DFT results

Task: estimate the r2SCAN+rVV10 result for Ba2AsTe5 (space group Cm).
Answer: N_5d(E_F) of Ba in states/(eV·Ba atom) 0.082, N_4s(E_F) of As in states/(eV·As atom) 0.10, N_4p(E_F) of As in states/(eV·As atom) 0.28, N_5s(E_F) of Te in states/(eV·Te atom) 0.023 and N_5p(E_F) of Te in states/(eV·Te atom) 0.29